ordered Ta0.25Nb0.75As (C2, No. 5) by mBEEF (remark: doubtful: it includes the strain energy of another functional's geometry) → energy of formation -0.69 eV/atom
AgHfZn4 (P6/mmm) by PET-OMAD-S (machine-learned potential) → energy of formation -0.17 eV/atom
Cu3AsSe2S2 (Cmm2, No. 35) by hybrid DFT (HSE06) → energy of formation -0.24 eV/atom
Cs3La3TeS5 (Cm, No. 8) by r2SCAN+D3(BJ)-ATM (remark: doubtful: it includes the strain energy of another functional's geometry) → energy of formation -2.14 eV/atom
ordered Hg0.25Zn0.75Te (Pmm2, No. 25) by optB88-vdW (remark: doubtful: it includes the strain energy of another functional's geometry) → energy of formation -0.34 eV/atom
BaSr2BPO3 (P6_3mc, No. 186) by PBEsol+D3(BJ) (remark: doubtful: it includes the strain energy of another functional's geometry) → energy of formation -2.40 eV/atom
CdNbPt2 (P4/mmm, No. 123) by BEEF-vdW → energy of formation -0.52 eV/atom
ScCuOS (P4/nmm, No. 129) by hybrid DFT (HSE06) → energy of formation -2.07 eV/atom
ordered In1.5Ga0.5O3 (R3, No. 146) by DFT (PBEsol) → energy of formation -1.68 eV/atom
Fr2Rb4I5Br (C2/m) by DFT (PBEsol) → energy of formation -1.67 eV/atom
Sn2SSe (C2/m) by DFT (PBEsol) → energy of formation -0.45 eV/atom
In4Al2As3Sb3 (P3m1, No. 156) by DFT (r2SCAN) → energy of formation -0.28 eV/atom
Li2CaMgBrCl5 (P1, No. 1) by r2SCAN+D3(BJ) (remark: doubtful: it includes the strain energy of another functional's geometry) → energy of formation -2.29 eV/atom
LuScTiCo3 (C2/m, No. 12) by vdW-DF (remark: doubtful: it includes the strain energy of another functional's geometry) → energy of formation -0.31 eV/atom
Ba2Mg3Si (R-3m, No. 166) by DFT (PBEsol) → energy of formation -0.16 eV/atom
Ti2RhSi2 (P4/mbm, No. 127) by WC (remark: doubtful: it includes the strain energy of another functional's geometry) → energy of formation -0.94 eV/atom
Sr4Cl3FAt4 (I-42m) by r2SCAN+rVV10+SOC → energy of formation -2.38 eV/atom
Cd3BeSeTe3 (Pmm2, No. 25) by PET-OMAD-S (machine-learned potential) → energy of formation -0.40 eV/atom
CsTlZrBr6 (R3, No. 146) by r2SCAN+rVV10 → energy of formation -1.84 eV/atom
HfMoS2Te2 (P-6m2, No. 187) by DFT (LDA) (remark: doubtful: it includes the strain energy of another functional's geometry) → energy of formation -0.87 eV/atom
HfAu2 (I4/mmm, No. 139) by DFT (LDA) → energy of formation -0.65 eV/atom
Mn4Pd3Ni (P4/mmm, No. 123) by PET-OMat-S (machine-learned potential) → energy of formation -0.16 eV/atom
Sc2HfN3 (P-3m1) by PBEsol+SOC (remark: doubtful: it includes the strain energy of another functional's geometry) → energy of formation -2.12 eV/atom
Na2LiSb (P6_3/mmc, No. 194) by DFT (PBEsol) → energy of formation -0.50 eV/atom
TaCoSi (Cmcm) by AM05 (remark: doubtful: it includes the strain energy of another functional's geometry) → energy of formation -0.74 eV/atom
In3Al2AsSb4 (R3m, No. 160) by SG4 → energy of formation -0.04 eV/atom
In4P2AsSb (P3m1) by DFT (LDA) → energy of formation -0.14 eV/atom
Cs2NaInBr3Cl3 (Fmm2) by DFT (PBEsol) → energy of formation -1.63 eV/atom
Hf2Pd3Ag (P4mm, No. 99) by MS2 (remark: doubtful: it includes the strain energy of another functional's geometry) → energy of formation -0.66 eV/atom
TiTaAlC (P6_3mc, No. 186) by DFT (PBEsol) → energy of formation -0.72 eV/atom
CsRbLi2ZrSe4 (P2) by DFT (PBEsol) → energy of formation -1.30 eV/atom
PbCd5Se6 (C2/m, No. 12) by hybrid DFT (HSE06) → energy of formation -0.62 eV/atom